Crystal, Space group, Functional, Formation energy per atom [eV/atom]
PrFeGe3, I4mm, r2SCAN, -0.40
TmMgAu, P-62m, r2SCAN, -0.74
Li5Mn6O12, P1, r2SCAN, -2.16
Sr5Mo2N7, P-1, r2SCAN, -1.11